| compound | symmetry | method | calculated band gap with SOC [eV] |
|---|---|---|---|
| YbGa₄ | C2/m, No. 12 | r²SCAN | 0.00 |
| V2MoPt8 | C2/m | r²SCAN | 0.00 |